clean (010) surface of β-Ga₂O₃, surface Ga atom (bonded to 3 O, and to N of the adsorbate; level with the adsorbate-free surface's top heavy atom) beside the adsorbed product of the step NH3 → NH2* + H* (NH3 dissociates at a bond to H), areal coverage of 0.73 per square nanometer; r2SCAN ΔSCF on r2SCAN+rVV10 geometries (remark: its lab check passed, but had no case like this; the surface is metastable, as it has a lower form; its calibration, in a metal, may not carry over; the product may have lower forms); core-level Ga 2p3/2 binding energy (from the vacuum level of the adsorbate-free surface, calibrated to one measured line): 1123.04 eV
p(2×2) asymmetric-dimer reconstruction of clean Ge(100), Ga atom (bonded to 3 C, and to Ge of the surface) of intact adsorbed GaMe3, areal coverage of 0.78 per square nanometer; HSE06 ΔSCF on r2SCAN+rVV10 geometries (remark: its lab check passed, but had no case like this; its calibration, in a metal, may not carry over; at best metastable, as a reacted form is lower); core-level Ga 2p3/2 binding energy (from the vacuum level of the adsorbate-free surface, calibrated to one measured line): 1120.15 eV
bare, unpassivated (101̄0) GaN, surface Ga atom (bonded to 3 N, and to Ru of the adsorbate; 0.3 Å above the adsorbate-free surface's top heavy atom) beside intact adsorbed RuCp2, areal coverage of 1.01 per square nanometer; r2SCAN ΔSCF on r2SCAN+rVV10 geometries (remark: its lab check passed, but had no case like this; partly dissociated, with a bond stretched by over 18%; its calibration, in a metal, may not carry over); core-level Ga 2p3/2 binding energy (from the vacuum level of the adsorbate-free surface, calibrated to one measured line): 1121.30 eV